r2SCAN run on Ag1 Pt9 Zn2 (space group #123) finished: real relative permittivity (n² − k²) at 633 nm = -16, imaginary relative permittivity (2nk) at 633 nm = 22
r²SCAN+rVV10 run on Ag1 Ba1 Rh1 Sb2 (space group #129) finished: real relative permittivity (n² − k²) at 633 nm = -1.5, imaginary relative permittivity (2nk) at 633 nm = 8.1
r2SCAN run on Al2 Ni1 V1 (space group #123) finished: real relative permittivity (n² − k²) at 633 nm = 4.2, imaginary relative permittivity (2nk) at 633 nm = 27
r2SCAN run on Ta4 W3 (space group #166) finished: real relative permittivity (n² − k²) at 633 nm = 0.09, imaginary relative permittivity (2nk) at 633 nm = 22
r2SCAN run on Ge1 Pt4 Si3 Y2 (space group #115) finished: real relative permittivity (n² − k²) at 633 nm = -2.1, imaginary relative permittivity (2nk) at 633 nm = 13
r2SCAN run on Ga1 Pt1 Rh3 (space group #15) finished: real relative permittivity (n² − k²) at 633 nm = -18, imaginary relative permittivity (2nk) at 633 nm = 33
r2SCAN run on Al2 Cu2 Hf2 Ni1 Rh1 (space group #115) finished: real relative permittivity (n² − k²) at 633 nm = -0.26, imaginary relative permittivity (2nk) at 633 nm = 12
r2SCAN run on Ca2 Cu1 Y1 (space group #99) finished: real relative permittivity (n² − k²) at 633 nm = -10, imaginary relative permittivity (2nk) at 633 nm = 11
r2SCAN run on Co5 V3 (space group #65) finished: real relative permittivity (n² − k²) at 633 nm = 9.0, imaginary relative permittivity (2nk) at 633 nm = 30
r2SCAN run on In1 Ti2 Zn1 (space group #123) finished: real relative permittivity (n² − k²) at 633 nm = 2.3, imaginary relative permittivity (2nk) at 633 nm = 19
r2SCAN run on Al1 C2 Mo4 Zn1 (space group #187) finished: real relative permittivity (n² − k²) at 633 nm = 0.17, imaginary relative permittivity (2nk) at 633 nm = 17
r2SCAN run on Ag3 Mg2 Sn2 (space group #71) finished: real relative permittivity (n² − k²) at 633 nm = -7.7, imaginary relative permittivity (2nk) at 633 nm = 14
r2SCAN run on Al1 Ca3 Ga1 Ge2 (space group #44) finished: real relative permittivity (n² − k²) at 633 nm = 14, imaginary relative permittivity (2nk) at 633 nm = 14
r2SCAN run on C1 Ni2 Si1 Y2 (space group #71) finished: real relative permittivity (n² − k²) at 633 nm = 6.2, imaginary relative permittivity (2nk) at 633 nm = 11
r2SCAN run on Cu4 Sc2 Zn3 (space group #12) finished: real relative permittivity (n² − k²) at 633 nm = -9.0, imaginary relative permittivity (2nk) at 633 nm = 13
r2SCAN run on B1 Co1 Fe1 (space group #69) finished: real relative permittivity (n² − k²) at 633 nm = -2.3, imaginary relative permittivity (2nk) at 633 nm = 21